Calculated properties

Task: estimate the DFT-LDA result for Pb3SSe2 (Immm) (remark: doubtful: it includes the strain energy of another functional's geometry).
Answer: ΔH$_f$ -0.53 eV per atom

Task: estimate the r2SCAN meta-GGA result for ReSbBr (#187) (remark: doubtful: it includes the strain energy of another functional's geometry).
Answer: ΔH$_f$ 0.51 eV per atom

Q: What does MACE-MPA-0 (machine-learned potential) give for In$_4$AlSb$_5$ (#160)?
A: The ΔH$_f$ is -0.12 eV per atom.

Task: estimate the DFT-LDA result for Pb2Bi2Se5 (P-3m1).
Answer: ΔH$_f$ -0.43 eV per atom

Task: estimate the PBE+D3(BJ) result for AuCuBrI (#156).
Answer: ΔH$_f$ -0.15 eV per atom

Q: What does DFT (PBEsol) give for Zn$_4$SnSe$_5$ (#139)?
A: The ΔH$_f$ is -0.38 eV per atom.

Task: estimate the AM05 result for HfZrCrN$_3$ (#156) (remark: not the ground state; doubtful: it includes the strain energy of another functional's geometry).
Answer: ΔH$_f$ -1.56 eV per atom

Q: What does PBE+U give for RbNa$_7$Fe$_2$O$_6$ (#12)?
A: The ΔH$_f$ is -1.54 eV per atom.

In experiments on LiNbO3 (R3c), the formation enthalpy is -1338 kJ/mol.
Task: estimate the DFT (PBEsol) result for ilmenite-type LN (#148).
Answer: ΔH$_f$ -2.63 eV per atom

Q: What does DFT-LDA give for In$_8$Te$_3$Se$_3$S$_2$ (#6) (remark: doubtful: it includes the strain energy of another functional's geometry)?
A: The ΔH$_f$ is -0.40 eV per atom.

Q: What does r2SCAN+rVV10 give for AlB5N4P2 (P3m1)?
A: The ΔH$_f$ is -0.13 eV per atom.

Task: estimate the rev-vdW-DF2 result for InBNAs (#156) (remark: doubtful: the cell's symmetry or starting geometry may have kept it from a lower structure).
Answer: ΔH$_f$ 0.50 eV per atom

Q: What does DFT-LDA give for CoSnH$_3$ (#63) (remark: doubtful: it includes the strain energy of another functional's geometry)?
A: The ΔH$_f$ is 0.05 eV per atom.

Task: estimate the DFT (PBE) result for MgSiSb$_2$ (#123) (remark: doubtful: it includes the strain energy of another functional's geometry).
Answer: ΔH$_f$ 0.34 eV per atom

Task: estimate the DFT-LDA result for Mo$_4$S$_3$Se$_5$ (#156) (ordered P3m1 structure with 10% unlike-atom pairs) (remark: doubtful: it includes the strain energy of another functional's geometry).
Answer: ΔH$_f$ -0.85 eV per atom

Task: estimate the r2SCAN+rVV10 result for ZrSiO (P4/nmm) (remark: doubtful: it includes the strain energy of another functional's geometry).
Answer: ΔH$_f$ -2.03 eV per atom

Q: What does MS2 give for MgLaLuO$_4$ (#107) (remark: doubtful: it includes the strain energy of another functional's geometry)?
A: The ΔH$_f$ is -3.11 eV per atom.

Task: estimate the SevenNet-l3i5 (machine-learned potential) result for PbTiO$_2$Se (#99).
Answer: ΔH$_f$ -1.78 eV per atom

Q: What does r2SCAN meta-GGA give for In$_2$AlN$_3$ (#12)?
A: The ΔH$_f$ is -0.24 eV per atom.

Q: What does r2SCAN meta-GGA give for HfZrVN$_3$ (#156) (remark: doubtful)?
A: The ΔH$_f$ is -1.68 eV per atom.

Task: estimate the DFT (PBEsol) result for Co$_4$C$_2$AsCl (#187).
Answer: ΔH$_f$ 0.12 eV per atom

Task: estimate the PW91 result for chromium niobate (#65) (remark: doubtful: it includes the strain energy of another functional's geometry).
Answer: ΔH$_f$ -2.41 eV per atom

When SiC (cubic, F-43m) is measured, the formation enthalpy is -65 kJ/mol.
Q: What does PBE+D3 give for 39R-SiC (R3m) (remark: doubtful: it includes the strain energy of another functional's geometry)?
A: The ΔH$_f$ is -0.30 eV per atom.

Q: What does PET-OMat-S (machine-learned potential) give for Co$_{10}$Pt$_5$Ni (#6)?
A: The ΔH$_f$ is -0.06 eV per atom.

Task: estimate the SCAN result for Cs$_4$Si$_3$S$_3$ (#42) (remark: doubtful: it includes the strain energy of another functional's geometry).
Answer: ΔH$_f$ -0.62 eV per atom

Task: estimate the DFT (PBE) result for Zr$_4$S$_3$Se$_5$ (#156) (remark: doubtful: it includes the strain energy of another functional's geometry).
Answer: ΔH$_f$ -1.42 eV per atom

Task: estimate the MACE-MPA-0 (machine-learned potential) result for Fe$_3$Co (#166).
Answer: ΔH$_f$ -0.01 eV per atom

Task: estimate the PET-MAD-S 1.6 (machine-learned potential) result for B$_2$NP (#187) (remark: doubtful: it includes the strain energy of another functional's geometry).
Answer: ΔH$_f$ 0.10 eV per atom

Q: What does LAK give for Ti$_3$HfCN$_3$ (#160) (remark: doubtful: it includes the strain energy of another functional's geometry)?
A: The ΔH$_f$ is -1.61 eV per atom.

Task: estimate the WC result for BFO (#161) (remark: not the ground state; doubtful: it includes the strain energy of another functional's geometry).
Answer: ΔH$_f$ -1.23 eV per atom

Task: estimate the r2SCAN meta-GGA result for VNbO$_4$ (#14) (ferromagnetic order) (remark: doubtful: it includes the strain energy of another functional's geometry).
Answer: ΔH$_f$ -2.85 eV per atom

Task: estimate the DFT (PBE) result for BaZrPt4 (F-43m) (remark: doubtful: it includes the strain energy of another functional's geometry).
Answer: ΔH$_f$ -0.51 eV per atom